r²SCAN run on beta-Si₃N₄ (P6₃/m, no. 176), hydrogen interstitial, charge +1, C3 symmetry, local vibrational mode: the highest of 3, mainly a stretch of N-H (remark: rough, as the stretch pulls hard on its neighbours) finished: H→D isotope shift of the defect's harmonic vibrational frequency = -645.7 cm-1, harmonic frequency ratio r = ω(H)/ω(D) for deuterium substitution of the defect's hydrogen = 1.360, ν_harm(¹⁵N) − ν_harm(¹⁴N) for substitution of one N at a distance of 1.08 Å from the defect H = -5.5 cm-1
HSE06 on r2SCAN geometries run on In1 P1 (F4̄3m, no. 216), intrinsic stacking fault (ISF) on (111), normal strain of −3% across the plane (negative = compressive), σ⊥ held at the resulting value and its work included finished: fault-induced potential step ΔV (electron potential energy), crossing towards the cation face = 0.045 eV
HSE run on interstitial O in non-crystalline InGaZnO₄, site relaxing to a peroxide at q = 0, d(O–Zn) = 1.94 Å and d(O–In) = 2.19 Å on the first O, d(O–In) = 2.16, 2.20, 2.30 Å on the second, EF = E_CBM, μ_O = ½E(O₂) (remark: a learned potential made the glass; not checked against measurements, and a related check on crystals missed; one site in one model) finished: defect formation energy, q = 0 = 0.75 eV, defect formation energy, q = -2 = -0.70 eV
HSE run on O vacancy with added NH near the interface of amorphous HfO₂ on amorphous In₃GaZn₂O₈, d_int = 0.5 Å (in a-In₃GaZn₂O₈, from interface #1) (remark: one site in one model; the passivant doesn't stay bonded at the defect) finished: net spin polarization N↑ − N↓ in charge state +4 = 2 μ_B, peak single-atom spin from Hirshfeld population analysis, on N, in the +4 charge state = 1.04 μ_B
PBEsol with a finer k-mesh on r2SCAN+rVV10 geometries run on a shorted capacitor of wurtzite Ga0.67Sc0.33N (0001) between Pt(111) electrodes, 8 cation planes thick, ordered alloy with zigzag chains of the rarer cation, fcc Pt strained to fit the film, abrupt single-domain model (remark: the same calculation in r2SCAN+rVV10 missed its lab check; includes any change in the interface's bonding) finished: Φn(P away from electrode) − Φn(P toward electrode) = -0.26 eV
r²SCAN run on amorphous Ga₂O₃, Ga atom (bonded to 4 O; 2.92 Å from the defect) at interstitial H (charge -1; as H on metal; nearest metals Ga at 1.5 Å, Ga at 2.9 Å, Ga at 2.9 Å, Ga at 3.0 Å and Ga at 3.3 Å) (remark: not checked against measurements; a learned potential made the glass; usually not the lowest form at this charge; without the cell's charged background, about 0.2 eV higher per unit of positive charge; with the core hole its sign may differ) finished: initial-state Ga 1s core-level shift (CLS) from the mean Ga binding energy in the defect-free film = -0.05 eV, Ga 1s BE shift (initial state only, same atom, defective minus pristine) = -0.18 eV
scalar-relativistic r2SCAN run on an isolated pair of neutral Cu and I atoms, lowest electronic state found, positive if the I end is positive finished: electric dipole moment at an internuclear distance of 2.2 Å = -3.61 D
RPBE//r2SCAN+rVV10 run on HfF4(100) with one added HfF4 unit, reaction Hf(CH3)2* + F* + CH4(g) → Hf(CH3)3* + HF(g) at the added Hf atom (originally bonded to 6 F), 1.52 nm² cell (remark: not checked against measurements) finished: ligand uptake energy (negative = exothermic) = 1.29 eV
RPBE on r2SCAN+rVV10 geometries run on one Na atom on free-standing monolayer h-BN with a single B vacancy, at 6% biaxial tension (remark: not checked against measurements; leaving the opening costs more) finished: barrier to cross the sheet from its landing position = 1.78 eV
r2SCAN with semicore states run on amorphous In-Ga-Zn oxide (In:Ga:Zn = 4:2:3), Zn atom (bonded to 4 O at 1.90 to 2.02 Å), defect-free, quenched sample 5 (remark: such values missed their lab check; a learned potential made the glass) finished: ⁶⁷Zn NMR quadrupolar coupling parameter C_Q = -15.8 MHz
HSE run on OH on S's site in free-standing monolayer 1T-SnS2 (remark: a shallow level, mostly set by the cell's size; depends on the cell's size; such values missed their lab check) finished: charge-state transition level (0/+1) referenced to the VBM = 2.09 eV, charge-state transition level (0/+1) under the CBM = 0.43 eV, Fermi-level position of the +1/0 charge-state transition, with the vacuum level as zero = -5.35 eV
LDA run on t-phase Hf₀.₅Zr₀.₅O₂ (space group P42/nmc) with 6.25 cation% Al and 6.25 cation% Ta, fully relaxed Hf₁₄Zr₁₄Al₂Ta₂O₆₄ supercell, one special quasi-random structure (remark: not checked against measurements; the tetragonal cell is distorted, and is tetragonal only on average) finished: smallest of the three pseudocubic lattice parameters = 4.999 Å, intermediate pseudocubic lattice parameter = 5.005 Å, largest of the three pseudocubic cell lengths = 5.134 Å
r2SCAN+rVV10 run on non-crystalline HfO₂ with 6.7 surface OH groups per square nanometer, reaction C6H11O* + H* → C6H12O at a full inhibitor layer of 3-hexyne (bound by hexyne + H* → C6H11*; 2.5 per nm²), 1.19 nm² surface unit cell (remark: one patch of a glass that a learned potential made) finished: QTAIM charge of the reacting Hf atom at the transition state = 2.71 e, QTAIM charge of the reacting H atom at the transition state = 0.62 e
transition-state theory on HSE06-D3(BJ)//r2SCAN+rVV10 run on non-crystalline SiO₂ with 4.1 surface OH groups per square nanometer, bis(ethylbenzene)molybdenum adsorbed on a full inhibitor layer of (dimethylamino)trimethylsilane (bound by SiMe3(NMe2) + H* → SiC3H9* + C2H7N; 2.8 per nm²), less one molecule per cell,, 1.45 nm² surface unit cell (remark: not checked against measurements; one patch of a glass that a learned potential made; the slab has a lower form; with estimated vibrations) finished: Arrhenius E_des for intact molecular desorption at 250 °C = 0.83 eV, log10 of the first-order rate constant for molecular desorption in s⁻¹ at 150 °C = 8.6, log10 of the first-order rate constant for molecular desorption in s⁻¹ at 250 °C = 10.5, log10 of the first-order rate constant for molecular desorption in s⁻¹ at 350 °C = 11.7
optB88-vdW//rev-vdW-DF2 run on elementary step CHCHCHCHC* → CCHCHCHC* + H* on the Al-terminated (110) surface of γ-TiAl (remark: not checked against measurements) finished: ΔEr (each adsorbed species calculated separately) = -0.51 eV
PBEsol on r2SCAN+rVV10 geometries run on a shorted capacitor of polar (Pca21) Hf0.5Zr0.5O2 (001) between W(110) electrodes, 8 cation planes thick, ordered alloy, bcc W strained to fit the film, abrupt single-domain model, polarization counted from cubic fluorite, with 1/2 N added for each outermost cation at its top interface, polarized toward the top interface (remark: not checked against measurements; includes any change in the interface's reconstruction) finished: ΔE(stoichiometric → N-rich interface), with N taken from N₂ at 0 K, uncorrected = -2.13 eV per N added
PBEsol + Landauer transport run on the Σ9 (11 11 -1)/(-1-11)[1-10] asymmetric tilt grain boundary in fcc Cu (remark: the same calculation in r2SCAN missed its lab check) finished: area-normalized resistance = 0.233 fΩ m², average probability that an electron coming from the (11 11 1̄) grain is reflected = 23.0 %, average probability that an electron coming from the (1̄1̄1) grain is reflected = 19.0 %, Landauer G/A = 0.9033 ×10¹⁵ S/m²
a mean-field microkinetic model on RPBE//rev-vdW-DF2 (worse than guessing on published processes) run on thermal atomic layer deposition of Al₃Ti from sequential pulses of TiBr₄, Al(N(CH₃)₂)3 and H₂ on the Al-terminated Al₃Ti(110) surface, doses: 10 Pa for 2 s then 100 Pa for 10 s then 100 Pa for 10 s, with 5 s purges (remark: this model missed its lab check; saturation is unsure, as dense layers rebuild the surface; etching; that may be false, as this functional puts deposition too far uphill) finished: net Al atom uptake per ALD cycle at 200 °C = -3.0 atoms/nm², net Ti atom uptake per ALD cycle at 200 °C = -1.0 atoms/nm²
rev-vdW-DF2 run on atomic F adlayer on Pt(111), 1.29 nm² surface supercell finished: integral formation energy per adsorbate at 14.8 nm⁻², referred to gaseous F₂ = -1.73 eV, integral formation energy per adsorbate at 17.1 nm⁻², referred to gaseous F₂ = -1.43 eV, integral formation energy per adsorbate at 17.9 nm⁻², referred to gaseous F₂ = -1.34 eV
HSE run on 6.25 cat.% Gd + 6.25 cat.% Sc co-doped tetragonal HfO₂ (P42/nmc) with compensating O vacancies on 3.12% of O sites, fully relaxed Hf₂₈Gd₂Sc₂O₆₂ supercell, one special quasi-random structure (remark: the same calculation in r2SCAN+rVV10 missed its lab check; the tetragonal cell is distorted, and is tetragonal only on average) finished: εr^S (static, mean) = 25.1, minimum principal value of the static relative permittivity tensor at fixed strain = 21.3, intermediate principal component of the static permittivity tensor (clamped) = 25.5, largest principal static relative permittivity ε^S = 28.6
r²SCAN run on crystalline Si₃Ge (P-4m2) with 7.5×10²⁰ cm⁻³ of Ga impurities at 2.08% Si-site occupancy, ordered alloy, periodic array of neutral dopants, site beside 2 Si and 2 Ge, at the undoped r2SCAN lattice, site symmetry mm2 (remark: the same calculation in HSE06 missed its lab check; another form is close in energy, and other methods may prefer it) finished: change in conductivity effective mass on including SOC (pristine host, rigid-band model, same hole density) = 5 %
ωB97M-V//ωB97X-D3(BJ) run on pre-reaction complex of the gas-phase addition WOF₄ + N₂H₄ → W(NH₂NH)(OH)F₄, S = 0 (remark: not checked against measurements) finished: enthalpy change from the free reactants at 298 K = -78.9 kJ mol⁻¹
harmonic transition-state theory on rev-vdW-DF2 run on conversion of adsorbed HCOOH and adsorbed iodine into adsorbed HCOO and adsorbed HI on Mo(321) (remark: this method missed its lab check on barriers) finished: 200 °C forward rate constant per site at unit coverages, log10(k/s⁻¹) = 0.8, 300 °C forward rate constant per site at unit coverages, log10(k/s⁻¹) = 2.9, 400 °C forward rate constant per site at unit coverages, log10(k/s⁻¹) = 4.4, log10(k_rev/s⁻¹) at 300 °C, per site at unit coverages = 10.7
CCSD(T)//ωB97X-D3(BJ) run on gas-phase EI fragmentation pathway SiFI + e⁻ → SiI + F⁺ + 2e⁻ (remark: not checked against measurements) finished: thermochemical onset at 0 K = 23.44 eV